Computed values

Q: What does r²SCAN+rVV10 give for Na12Cd7In (R-3)?
A: The shear modulus is 8 GPa and the Young's modulus is 21 GPa.

Task: estimate the r²SCAN+rVV10 result for Mg₂Sn₂AsP₃ (C2).
Answer: calculated least direct gap 1.57 eV

Q: What does r2SCAN give for the S interstitial in ZrMoN (P4/nmm) (remark: with one N atom pushed out of its site)?
A: The volume that one added S atom takes up is 16.6 Å³.

Q: What does r2SCAN give for the (102) facet of DyPd₄P₃ (P4/mmm)?
A: The adsorption energy of whole CH4 in r2SCAN is -0.24 eV.